Simulation summary

Formula; Method; Remark; Result
PtSTe/PtTeS heterobilayer; HSE06 with r2SCAN's spin-orbit shift; unreliable, as it has next to no gap; "theoretical band gap of PtTeS 1.23 eV; theoretical band gap of PtSTe 1.23 eV"
MoₓW₁₋ₓSe₂ (x = 0.75)/PbI₂ heterobilayer; HSE06 with r2SCAN's spin-orbit shift; -; "theoretical band gap of PbI₂ 2.54 eV; theoretical band gap of Mo₀.₇₅W₀.₂₅Se₂ 1.78 eV"
PdSe2 on MoS2; HSE06 with r2SCAN's spin-orbit shift; -; "theoretical band gap of MoS₂ 2.07 eV; theoretical band gap of PdSe₂ 2.25 eV"
MoTe₂/phosphorene heterobilayer; HSE06 with r2SCAN's spin-orbit shift; -; "theoretical band gap of phosphorene 1.55 eV; theoretical band gap of MoTe₂ 1.37 eV"